Simulation summary

| Crystal | Case | Method | Remark | net spin polarization N↑ − N↓ in charge state 0 [μB] | Shortest Si-Si distance across the vacancy in charge state 0 [Å] |
|---|---|---|---|---|---|
| O vacancy near the polar 4H-SiC/SiO2 interfaces (model 3) | depth 0.8 Å from interface 1 into amorphous SiO2, 4H-SiC Si face (0001), site bonded to 2 Si | hybrid DFT (HSE06) | one site in one model | 0.00 | 2.36 |